Calculated properties

amorphous indium gallium zinc oxide with an atomic ratio of In:Ga:Zn = 1:1:4, Zn atom (bonded to 4 O; 2.50 Å from the defect) at interstitial H (charge +1; as a hydroxyl; nearest metals Zn at 2.5 Å, Zn at 2.5 Å, Zn at 2.6 Å, Zn at 2.7 Å and Ga at 3.2 Å) / r²SCAN (remark: such values missed their lab check; a learned potential made the glass) / ⁶⁷Zn quadrupolar coupling constant C_Q: -15.6 MHz / quadrupolar asymmetry parameter ηQ: 0.64
amorphous indium gallium zinc oxide with an atomic ratio of In:Ga:Zn = 5:1:3, Zn atom (neighbours O at 1.88, 1.90 and 1.90 Å; nearest metal Zn at 2.90 Å; 2.54 Å from the defect) at an O vacancy (charge +2; the missing O was bonded to 2 In and 2 Zn; nearest metals In at 2.4 Å, Zn at 2.5 Å, Zn at 2.5 Å, In at 2.7 Å and Zn at 3.0 Å) / LAK on r2SCAN geometries (remark: such values missed their lab check; a learned potential made the glass) / ⁶⁷Zn quadrupolar coupling constant C_Q: 57.2 MHz / quadrupolar asymmetry parameter ηQ: 0.05
amorphous In-Ga-Zn oxide (In:Ga:Zn = 1:1:2), Zn atom (bonded to 4 O; 3.52 Å from the defect) at interstitial H (charge -1; as H on metal; nearest metals Zn at 1.6 Å, Zn at 1.9 Å, Zn at 2.6 Å, Ga at 2.8 Å and Zn at 3.2 Å) / r²SCAN (remark: such values missed their lab check; a learned potential made the glass; usually not the lowest form at this charge) / ⁶⁷Zn quadrupolar coupling constant C_Q: 26.3 MHz / quadrupolar asymmetry parameter ηQ: 0.18
amorphous In-Ga-Zn oxide (In:Ga:Zn = 3:1:2), Zn atom (bonded to 4 O; 3.59 Å from the defect) at an O vacancy holding one H (charge -1; as H on metal; the missing O was bonded to 3 In; nearest metals In at 1.5 Å, In at 2.2 Å, Ga at 2.5 Å, In at 2.7 Å and In at 3.5 Å) / r²SCAN (remark: such values missed their lab check; a learned potential made the glass; it may ionize in a larger cell; metals trap two of the electrons, and in HSE06 such forms are almost never as stable as charge +1; includes a lasting rearrangement of the glass) / ⁶⁷Zn quadrupolar coupling constant C_Q: 15.0 MHz / quadrupolar asymmetry parameter ηQ: 0.62
amorphous indium gallium zinc oxide with an atomic ratio of In:Ga:Zn = 4:1:1, Zn atom (bonded to 4 O; 2.51 Å from the defect) at interstitial H (charge +1; as a hydroxyl; nearest metals Zn at 2.5 Å, In at 2.6 Å, Ga at 2.6 Å, In at 2.7 Å and In at 3.0 Å) / LAK on r2SCAN geometries (remark: such values missed their lab check; a learned potential made the glass) / ⁶⁷Zn quadrupolar coupling constant C_Q: 21.3 MHz
low-density a-InGaZnO4 model with ρ = 5.24 g·cm⁻³, Zn atom (bonded to 4 O at 1.87 to 2.13 Å), defect-free, quenched sample 7 / r2SCAN with semicore states (remark: such values missed their lab check; a learned potential made the glass; the sign means little, as η is near 1) / ⁶⁷Zn quadrupolar coupling constant C_Q: 29.1 MHz
amorphous indium gallium zinc oxide with an atomic ratio of In:Ga:Zn = 1:3:6, Zn atom (bonded to 4 O; 2.56 Å from the defect) at interstitial H (charge -1; as a hydroxyl; nearest metals Zn at 2.4 Å, Zn at 2.5 Å, Zn at 2.6 Å, Ga at 2.6 Å and Zn at 3.0 Å) / r²SCAN (remark: such values missed their lab check; a learned potential made the glass; metals trap two of the electrons, and in HSE06 such forms are almost never as stable as charge +1; includes a lasting rearrangement of the glass) / ⁶⁷Zn quadrupolar coupling constant C_Q: 22.6 MHz / quadrupolar asymmetry parameter ηQ: 0.74
amorphous In-Ga-Zn oxide (In:Ga:Zn = 2:1:1), Zn atom (neighbours O at 1.84, 1.87 and 1.98 Å; nearest metal Zn at 2.87 Å; 2.41 Å from the defect) at an O vacancy (charge +2; the missing O was bonded to 2 In, 1 Ga and 1 Zn; nearest metals In at 2.1 Å, Zn at 2.4 Å, Ga at 2.4 Å, In at 2.7 Å and In at 3.5 Å) / HSE06 on r2SCAN geometries (remark: such values missed their lab check; a learned potential made the glass; the structure isn't a minimum in HSE06) / ⁶⁷Zn quadrupolar coupling constant C_Q: 53.4 MHz / quadrupolar asymmetry parameter ηQ: 0.48
amorphous indium gallium zinc oxide with an atomic ratio of In:Ga:Zn = 2:2:1, Zn atom (bonded to 4 O at 1.86 to 2.15 Å), defect-free, quenched sample 8 / r2SCAN with semicore states (remark: such values missed their lab check; a learned potential made the glass) / ⁶⁷Zn quadrupolar coupling constant C_Q: 31.9 MHz
amorphous In-Zn-O with In:Zn = 1:3, Zn atom (bonded to 4 O; 3.97 Å from the defect) at interstitial H (charge -1; as H on metal; nearest metals Zn at 1.6 Å, Zn at 1.8 Å, Zn at 1.8 Å, Zn at 2.5 Å and Zn at 3.3 Å) / HSE06 on r2SCAN geometries (remark: such values missed their lab check; a learned potential made the glass; usually not the lowest form at this charge) / ⁶⁷Zn quadrupolar coupling constant C_Q: 20.2 MHz
amorphous Ga-Zn oxide (Ga:Zn = 1:1), Zn atom (bonded to 3 O at 1.88 to 1.99 Å), defect-free, quenched sample 2 / r²SCAN (remark: such values missed their lab check; a learned potential made the glass) / ⁶⁷Zn quadrupolar coupling constant C_Q: 43.9 MHz / quadrupolar asymmetry parameter ηQ: 0.55
amorphous indium gallium zinc oxide with an atomic ratio of In:Ga:Zn = 1:2:1, Zn atom (bonded to 4 O; 3.87 Å from the defect) at interstitial H (charge +1; as a hydroxyl; nearest metals Zn at 2.4 Å, In at 2.6 Å, In at 2.6 Å, Ga at 2.9 Å and Ga at 3.0 Å) / LAK on r2SCAN geometries (remark: such values missed their lab check; a learned potential made the glass) / ⁶⁷Zn quadrupolar coupling constant C_Q: 27.9 MHz
amorphous indium gallium zinc oxide with an atomic ratio of In:Ga:Zn = 1:3:2, Zn atom (bonded to 4 O; 3.38 Å from the defect) at an O vacancy holding one H (charge +1; as H on metal; the missing O was bonded to 1 In, 1 Ga and 1 Zn; nearest metals Zn at 1.7 Å, Ga at 2.0 Å, In at 2.6 Å, Ga at 3.1 Å and Ga at 3.2 Å) / HSE06 on r2SCAN geometries (remark: such values missed their lab check; a learned potential made the glass) / ⁶⁷Zn quadrupolar coupling constant C_Q: 12.6 MHz
amorphous indium gallium zinc oxide with an atomic ratio of In:Ga:Zn = 10:1:1, Zn atom (bonded to 5 O at 1.91 to 2.43 Å), defect-free, quenched sample 2 / r2SCAN with semicore states (remark: such values missed their lab check; a learned potential made the glass; the sign means little, as η is near 1) / ⁶⁷Zn quadrupolar coupling constant C_Q: 21.2 MHz
amorphous In-Zn-O with In:Zn = 1:2, Zn atom (bonded to 4 O; 3.32 Å from the defect) at an O vacancy holding one H (charge -1; as H on metal; the missing O was bonded to 1 In and 2 Zn; nearest metals Zn at 1.8 Å, Zn at 2.0 Å, In at 2.2 Å, In at 3.2 Å and Zn at 3.3 Å) / LAK on r2SCAN geometries (remark: such values missed their lab check; a learned potential made the glass; it may ionize in a larger cell; metals trap two of the electrons, and in HSE06 such forms are almost never as stable as charge +1) / ⁶⁷Zn quadrupolar coupling constant C_Q: 26.2 MHz
amorphous indium gallium zinc oxide with an atomic ratio of In:Ga:Zn = 5:1:6, Zn atom (bonded to 4 O and 1 H; to 4 O without the defect; 2.21 Å from the defect) at interstitial H (charge -1; as H on metal; nearest metals In at 1.8 Å, Zn at 2.2 Å, Zn at 2.5 Å, Zn at 3.2 Å and In at 3.3 Å) / LAK on r2SCAN geometries (remark: such values missed their lab check; a learned potential made the glass; usually not the lowest form at this charge; the sign means little, as η is near 1) / ⁶⁷Zn quadrupolar coupling constant C_Q: 24.0 MHz
amorphous In-Zn-O with In:Zn = 1:5, Zn atom (bonded to 4 O at 1.94 to 2.03 Å), defect-free, quenched sample 2 / LAK on r2SCAN geometries (remark: such values missed their lab check; a learned potential made the glass) / ⁶⁷Zn quadrupolar coupling constant C_Q: 20.3 MHz
amorphous In-Ga-Zn oxide (In:Ga:Zn = 4:2:3), Zn atom (bonded to 4 O; to 5 O without the defect; 2.67 Å from the defect) at interstitial H (charge +1; as a hydroxyl; nearest metals Zn at 2.3 Å, In at 2.4 Å, Ga at 2.5 Å, Zn at 2.7 Å and In at 3.0 Å) / LAK on r2SCAN geometries (remark: such values missed their lab check; a learned potential made the glass; includes a lasting rearrangement of the glass; the sign means little, as η is near 1) / ⁶⁷Zn quadrupolar coupling constant C_Q: -9.6 MHz
amorphous Ga-Zn oxide (Ga:Zn = 1:5), Zn atom (bonded to 5 O at 2.01 to 2.11 Å), defect-free, quenched sample 2 / HSE06 on r2SCAN geometries (remark: such values missed their lab check; a learned potential made the glass) / ⁶⁷Zn quadrupolar coupling constant C_Q: 14.3 MHz
amorphous In-Zn-O with In:Zn = 1:1, Zn atom (bonded to 4 O; 3.46 Å from the defect) at an O vacancy holding one H (charge +1; as H on metal; the missing O was bonded to 3 In and 1 Zn; nearest metals Zn at 2.0 Å, In at 2.2 Å, In at 2.2 Å, In at 2.7 Å and Zn at 3.3 Å) / r²SCAN (remark: such values missed their lab check; a learned potential made the glass) / ⁶⁷Zn quadrupolar coupling constant C_Q: 10.8 MHz / quadrupolar asymmetry parameter ηQ: 0.69
amorphous In-Zn-O with In:Zn = 2:1, Zn atom (bonded to 4 O; 3.71 Å from the defect) at an O vacancy holding one H (charge +1; as H on metal; the missing O was bonded to 4 In; nearest metals In at 2.1 Å, In at 2.2 Å, In at 2.6 Å, In at 3.0 Å and In at 3.5 Å) / LAK on r2SCAN geometries (remark: such values missed their lab check; a learned potential made the glass) / ⁶⁷Zn quadrupolar coupling constant C_Q: -18.0 MHz
amorphous indium gallium zinc oxide with an atomic ratio of In:Ga:Zn = 2:1:3, Zn atom (bonded to 5 O; to 4 O without the defect; 2.99 Å from the defect) at an O vacancy holding one H (charge -1; as H on metal; the missing O was bonded to 2 In, 1 Ga and 1 Zn; nearest metals In at 2.1 Å, Zn at 2.1 Å, Ga at 2.1 Å, In at 2.2 Å and Zn at 3.3 Å) / LAK on r2SCAN geometries (remark: such values missed their lab check; a learned potential made the glass; metals trap two of the electrons, and in HSE06 such forms are almost never as stable as charge +1; includes a lasting rearrangement of the glass) / ⁶⁷Zn quadrupolar coupling constant C_Q: -23.0 MHz